{"compound": "CaHf2TeO8", "space_group": "Cmmm", "method": "r²SCAN", "static dielectric constant ε_0": 15.6}
{"compound": "K2CoCl4", "space_group": "P21/c", "method": "r²SCAN+U+rVV10 and HSE06", "electronic part of the relative permittivity (ε_el)": 2.54, "ε_ion": 2.91, "refr. index": 1.59, "optical anisotropy Δn": 0.006, "below-bandgap Fresnel reflectance": 0.052, "electronic part of the polarisability (α_el) [Å³ per formula unit]": 15.5}